First-principles data

According to PBEsol ΔSCF on r²SCAN+rVV10 geometries, a surface Ti atom (bonded to 8 Si, and to O of the adsorbate; level with the adsorbate-free surface's top heavy atom) beside intact adsorbed MeOH on pristine C54 TiSi2(001) (adsorption density 0.64 nm⁻²) (remark: its lab check passed, but had no case like this; the thin slab distorts; the surface is metastable, as it has a lower form) has a Ti 2p3/2 chemical shift referenced to the substrate's own Ti 2p3/2 line of 0.62 eV.
At the PBEsol ΔSCF on r²SCAN+rVV10 geometries level, a surface Ti atom (bonded to 3 O, and to O of the adsorbate; 0.6 Å above the adsorbate-free surface's top heavy atom) beside reacted O3 (split into O (on Ti) and O2 (on Ti)) on TiN(111), with a full layer of O in the places of the next N, and H on one O in three (coverage 1.08 per nm²) (remark: its lab check passed, but had no case like this; an idealized termination; other products may be lower) shows a Ti 2p3/2 chemical shift referenced to the substrate's own Ti 2p3/2 line of 1.21 eV.